| formula | symmetry | functional | remark | E_mix (ref. CsRbAs3 and CsKAs3, both Fmmm) [meV atom⁻¹] |
|---|---|---|---|---|
| Cs2KRbAs6 | Fmm2 | PET-MAD-S 1.6 (machine-learned potential) | doubtful: the cell and its end members may not have kept one structure | 1.264 |